Calculated properties

DFT-r2SCAN predicts that Gd on Ga's site in Ga3AlP4 (P-43m) (an ordered alloy) has a nearest-neighbour distance dNN of Gd (neighbour: P), charge 0 of 2.66 Å and a displacement of Gd from the lattice site in charge state 0 of 0.05 Å.
DD-RSH-CAM predicts that the Gd_Ga defect in cubic GaAl3P4 (P-43m, no. 215) (ordered alloy) has a nearest-neighbour distance dNN of Gd (neighbour: P), charge 0 of 2.67 Å and a displacement of Gd from the lattice site in charge state 0 of 0.03 Å.